Mg-La-Zn-In compound MgLa2Zn4In3 [No. 21], Pb-for-In substitution (4-fold site), 1 in 9 by DFT-r2SCAN => substitution energy E_sub 0.2 eV
ordered Hg0.5Zn0.5O [No. 122], Ag-for-Hg substitution, 1 in 8 by MACE-MPA-0+D3(BJ) (machine-learned potential) => substitution energy E_sub 1.0 eV
Sc2CrC2 [C2/m], Lu substituting for Sc (4-fold site), 1 in 12 by DFT-HSE06 => substitution energy E_sub 0.4 eV
Ti-Rh-Co compound TiRhCo2 [No. 123], Ir-for-Rh substitution, 1 in 8 by DFT-r2SCAN (remark: doubtful: a missing or small moment may come from starting with too little spin, or none) => substitution energy E_sub -0.3 eV
Pd2Te2SeS, Br substituting for Se in a sheet, 1 in 4 by HSE06+D3(BJ) (remark: doubtful: it includes the strain energy of another functional's geometry) => substitution energy E_sub 0.1 eV
La-Cu-Bi compound La3Cu3Bi4 [No. 220], Sb-for-Bi substitution, 1 in 16 by DFT-r2SCAN => substitution energy E_sub -0.5 eV
AlB2-type ScB2 [P6/mmm], W substituting for Sc, 1 in 8 by DFT-PBEsol => substitution energy E_sub 0.0 eV
tantalum silicide (TaSi2) [No. 153], Bi-for-Si substitution, 1 in 18 by DFT-PBEsol => substitution energy E_sub 3.3 eV
InAl3PAs3 [No. 25], Pb-for-In substitution, 1 in 4 by vdW-DF-C09 (remark: doubtful: it includes the strain energy of another functional's geometry) => substitution energy E_sub 1.5 eV
La-Y-Pd compound LaYPd6 [No. 123], Zr-for-Y substitution, 1 in 4 by PET-OMAD-S (machine-learned potential) => substitution energy E_sub -0.1 eV
V-Rh-Ga compound V6RhGa [No. 200], Au-for-Rh substitution, 1 in 4 by DFT-r2SCAN => substitution energy E_sub 1.2 eV
calcium nickel nitride (CaNiN) [No. 131], Co-for-Ni substitution, 1 in 8 by r2SCAN+rVV10 (remark: doubtful: it includes the strain energy of another functional's geometry) => substitution energy E_sub 0.2 eV
ordered Sn0.2Si0.8 [No. 15], As-for-Si substitution (site 2 of 4), 1 in 24 by optPBE-vdW (remark: doubtful) => substitution energy E_sub 0.2 eV
Ti3Pt4Si4 [C2/m], As substituting for Si (next to 6 Pt and 3 Ti), 1 in 12 by DFT-r2SCAN => substitution energy E_sub 1.4 eV
In3S4 [I41/amd], Mg substituting for In (6-fold site), 1 in 12 by MACE-MPA-0 (machine-learned potential) (remark: doubtful) => substitution energy E_sub -2.6 eV
Rh-In compound RhIn5 [No. 140], Sn-for-In substitution (10-fold site), 1 in 20 by DFT-HSE06 (remark: doubtful: it includes the strain energy of another functional's geometry) => substitution energy E_sub 0.2 eV
rubidium palladium fluoride (Rb2PdF5) [No. 123], Br-for-F substitution (6-fold site), 1 in 20 by DFT-r2SCAN => substitution energy E_sub 2.4 eV
Mg5ZnO6 [P-3m1], Hg substituting for Zn, 1 in 4 by DFT-PBEsol => substitution energy E_sub 3.5 eV
Hg5O4Cl2 [Ibam], S substituting for O, 1 in 16 by TM (remark: doubtful: it includes the strain energy of another functional's geometry) => substitution energy E_sub 0.6 eV
cuprite (Cu2O), Rh-for-Cu substitution, 1 in 16 by DFT-HSE06 => substitution energy E_sub 1.1 eV
titanium tin selenide (TiSnSe4) [No. 164], Sb-for-Sn substitution, 1 in 6 by r2SCAN+D3(BJ) => substitution energy E_sub 0.9 eV
BaZn5 [Cmcm], Ca substituting for Ba, 1 in 4 by r2SCAN+D3(BJ)-ATM => substitution energy E_sub 0.2 eV
HfGeO4 [No. 113], Ga-for-Ge substitution, 1 in 4 by PET-MAD-S 1.6+D3(BJ) (machine-learned potential) => substitution energy E_sub 1.2 eV
cadmium mercury telluride (Cd3Hg4Te7) [No. 8], Ag-for-Hg substitution (site 2 of 4), 1 in 8 by mBEEF (remark: doubtful: it includes the strain energy of another functional's geometry) => substitution energy E_sub 0.5 eV
Nb-Mo-Co-Al compound NbMoCoAl9 [No. 149], Ag-for-Al substitution (site 3 of 4), 1 in 27 by mBEEF (remark: doubtful: it includes the strain energy of another functional's geometry) => substitution energy E_sub 1.1 eV
Ta2W3S8Se2 [No. 1], vanadium-for-Ta substitution (site 2 of 2), 1 in 4 by N12 (remark: doubtful: it includes the strain energy of another functional's geometry) => substitution energy E_sub 0.7 eV
hexagonal Cu3P, Sb-for-P substitution, 1 in 6 by DFT-PBEsol => substitution energy E_sub 1.3 eV
copper aluminum selenide (CuAl2Se4) [No. 111], P-for-Se substitution, 1 in 16 by PET-OMat-S (machine-learned potential) => substitution energy E_sub 1.2 eV
Hf2ZrS4Se2 [No. 156], As-for-Se substitution (next to 3 Hf), 1 in 8 by optB88-vdW => substitution energy E_sub 2.2 eV
MgB7 [Imma], Sn substituting for B (site 5 of 5), 1 in 56 by DFT-PBEsol (remark: doubtful: it relaxed to a cell whose proportions differ from the given one's by over 8%) => substitution energy E_sub 6.3 eV
zirconium palladium silicide (ZrPdSi) [No. 62], Ta-for-Zr substitution, 1 in 8 by DFT (LDA) (remark: doubtful: it includes the strain energy of another functional's geometry) => substitution energy E_sub 1.3 eV
Zr6NO [No. 163], P-for-O substitution, 1 in 4 by DFT (LDA) (remark: doubtful: it includes the strain energy of another functional's geometry) => substitution energy E_sub 4.2 eV